According to r2SCAN, a Ga atom (bonded to 4 O; 2.78 Å from the defect) at interstitial H (charge -1; as H on metal; nearest metals Ga at 1.6 Å, Ga at 2.2 Å, In at 2.2 Å, Ga at 2.8 Å and Zn at 3.0 Å) in amorphous InGaZnO$_{4}$ cooled from the melt at 270 K/ps (remark: such values missed their lab check; a learned potential made the glass; usually not the lowest form at this charge; the sign means little, as η is near 1) has a quadrupole coupling C_Q of ⁷¹Ga of -14.0 MHz and a field-gradient asymmetry η of 0.96.